crystal & symmetry & system & functional & distance from the Nb atom to its nearest neighbour, P (charge +1) [Å] & displacement of the Nb atom from the lattice site (charge +1) [Å] & distance from the Nb atom to its nearest neighbour, P (charge 0) [Å] & displacement of the Nb atom from the lattice site (charge 0) [Å] & distance from the Nb atom to its nearest neighbour, P (charge -1) [Å] & displacement of the Nb atom from the lattice site (charge -1) [Å] \\
\hline
tetragonal ordered In$_{0.5}$Al$_{0.5}$P & P$\bar{4}$m2, no. 115 & Nb incorporated on the Al sublattice & r²SCAN & 2.44 & 0.01 & 2.47 & 0.01 & 2.49 & 0.13 \\